First-principles data

| crystal | space group | case | method | remark | net moment [μB per atom] |
|---|---|---|---|---|---|
| Fe2Co3Ge | P-3m1 | - | WC | - | 1.64 |
| Mn2Ir3Ge | P-3m1 | at 6 GPa | MS-PBEl | - | 1.50 |
| MnC18N5H16O4 | P-1 | - | r2SCAN | - | 0.09 |
| Rb2NiF4 | I4/mmm | spins up-up-down | WC | - | 0.10 |
| MnAg2 | C2/m | +1.5% biaxial strain in the (010) plane | PBEsol | - | 0.00 |
| GdTlSe2 | R-3m | - | HSE06 | - | 1.75 |
| AmS2 | P21/m | - | HSE06 | not the ground state | 0.00 |
| Fe2CoNi | P4/mmm | on the lattice of Fe2NiPt | SCAN+rVV10 | - | 2.05 |